DFT results

With HSE06-D3(BJ)//r2SCAN+rVV10, we obtain for the reaction Cr* + ZrCl4(g) → [1 Zr in Cr's place, with 1 Cl adsorbed]* + CrCl3(g) at a top Cr atom (originally bonded to 5 O) on bare Cr2O3(01-12) (1.32 nm² cell) (remark: not checked against measurements) a reaction energy of the conversion of -0.55 eV. Calculations on the reaction Ti* + WCl6(g) → [1 W in Ti's place, with 2 Cl adsorbed]* + TiCl4(g) at a top Ti atom (originally bonded to 5 O) on clean anatase TiO<sub>2</sub>(101) (periodic surface cell, 1.55 nm² in area) with RPBE//r2SCAN+rVV10 (remark: not checked against measurements) yield a reaction energy of the conversion of -1.09 eV. Calculations on the reaction Al* + SnCl4(g) → [1 Sn in Al's place, with 1 Cl adsorbed]* + AlCl3(g) at a top Al atom (originally bonded to 3 O) on adsorbate-free α-Al<sub>2</sub>O<sub>3</sub>(0001) (periodic surface cell, 1.37 nm² in area) with r2SCAN+rVV10 (remark: not checked against measurements) yield a reaction energy of the conversion of 0.58 eV.